DFT results

With PBE, we obtain for In$_{4}$BP$_{3}$As$_{2}$ (R3m) a density of states within about 0.2 eV of the Fermi energy of 0.057 states/eV per atom.